At the PBEsol level, the band of the rock of CH3 bonded to O (6 modes per cell) at the reacting site after the step Hf-O-H* + Ti(OMe)4 → Hf-O-Ti(OMe)3* + MeOH (earlier: HfCl4 binds at O-H and loses Cl as HCl, then H2O replaces the grafted group's Cl with OH, releasing HCl (three times)) on α-cristobalite SiO₂(101) with a single-silanol density of 4.9 nm⁻² (A_cell = 1.6 nm²) (remark: not checked against measurements; the product may have lower forms) shows an infrared intensity (per cell, field normal to the surface) of 10 km/mol.